First-principles data

Compound & Space group & Method & Remark & Result \\
\hline
Cr$_3$B$_4$ & Immm & r2SCAN meta-GGA & - & highest phonon frequency 945 cm-1; mean phonon frequency 477 cm-1; Debye temperature of the mean phonon frequency 915 K; widest phonon gap 121 cm-1; zero point energy 88.7 meV/atom; isochoric specific heat at 298 K 0.574 J/(g K) \\
TlTbS$_2$ & R-3m & r2SCAN+rVV10 & - & highest phonon frequency 289 cm-1; highest longitudinal phonon frequency at gamma 289 cm-1; mean phonon frequency 145 cm-1; Debye temperature of the mean phonon frequency 279 K; widest phonon gap 34 cm-1; zero point energy 27.0 meV/atom \\
Cu₂CdGeSeS₃ & Cm, monoclinic & r2SCAN meta-GGA & - & highest phonon frequency 378 cm-1; highest longitudinal phonon frequency at gamma 377 cm-1; mean phonon frequency 185 cm-1; Debye temperature of the mean phonon frequency 354 K; widest phonon gap 41 cm-1; zero point energy 34.4 meV/atom \\
Ba$_2$BiFeO$_6$ & Fm-3m & r2SCAN+U & may be too low, without LO-TO splitting & highest phonon frequency 651 cm-1 \\